When ordered DyOI0.5Br0.5 (P4mm, #99) is calculated with BSE on r²SCAN, the O K-edge XLD is 1.41 Mb and the energy of the first O K-edge peak below the conduction band minimum (BSE) is 0.8 eV.
We ran r²SCAN+U on NaV2O4 (Pmmn) (remark: without LO-TO splitting) and found that its highest optical phonon frequency at Γ is 699 cm-1.